With DFT (r2SCAN), we obtain for a free-standing 1.2 nm diameter [100] nanowire of tantalum monophosphide (TaP) in I4_1md (24 atoms per unit cell, composition Ta12P12, competing magnetic state with local moments up to 0.4 μ_B summing to 0.17 μ_B) (remark: magnetic here, unlike the bulk, perhaps spuriously; functionals differ widely on its moments; not relaxed again in its lowest spin state) a relative energy per 24-atom cell (above its spin state with moments of up to 0.63 μB that sum to 0.4 μB) of 0.028 eV.